formula  symmetry  method  result
GeHg2S  R3m  r2SCAN+rVV10  quadrupole coupling size (S) 2.75 MHz; highest NQR line (S) 1.38 MHz
AlBaCu2Ga2  Cmcm  DFT (r2SCAN)  quadrupole coupling size (Cu) 8.84 MHz; highest NQR line (Cu) 4.71 MHz; field gradient Vzz (Ga) -5.86 ×10²¹ V/m²; field gradient's asymmetry (Ga) 0.55; quadrupole coupling size (Ga) 24.2 MHz; highest NQR line (Ga) 12.7 MHz
CrMn2Pt  P4/mmm  DFT (r2SCAN)  quadrupole coupling size (Mn) 19.0 MHz; highest NQR line (Mn) 5.68 MHz
Co9LaSc2  R-3m  DFT (r2SCAN)  quadrupole coupling size (Sc) 3.15 MHz; highest NQR line (Sc) 0.675 MHz
MgRuGa  Pmmm  DFT (r2SCAN)  quadrupole coupling size (Ru) 115 MHz; highest NQR line (Ru) 31.4 MHz; field gradient Vzz (Ga) 15.5 ×10²¹ V/m²; field gradient's asymmetry (Ga) 0.87; quadrupole coupling size (Ga) 64.3 MHz; highest NQR line (Ga) 35.9 MHz
CuGaPt  C2/m  DFT (r2SCAN)  quadrupole coupling size (Ga) 26.5 MHz; highest NQR line (Ga) 13.4 MHz
Br4InLi  P-42c  r2SCAN+rVV10  quadrupole coupling size (In) 6.95 MHz; highest NQR line (In) 1.09 MHz; field gradient Vzz (Br) 36.0 ×10²¹ V/m²; field gradient's asymmetry (Br) 0.28; quadrupole coupling size (Br) 268 MHz; highest NQR line (Br) 136 MHz
Fe2NbTi  P4/mmm  DFT (r2SCAN)  quadrupole coupling size (Nb) 3.17 MHz; highest NQR line (Nb) 0.529 MHz; field gradient Vzz (Fe) 0.09 ×10²¹ V/m²; field gradient's asymmetry (Fe) 0.00